Calculated properties

vysotskite (PdS) [P42/m] by r²SCAN+rVV10 => magnetic moment per atom 0.0 μB per atom